First-principles data

## MgCoNi in Amm2
phonons alone in PBEsol, with the spins held in order, at 300 K results
electron MFP for e-ph scattering ℓe-ph(300 K): 17.7 nm
phonon contribution to the electrical resistivity at 300 K: 13.11 μΩ·cm

## CdAsP in I2_12_12_1
r2SCAN+rVV10 results
B0: 51 GPa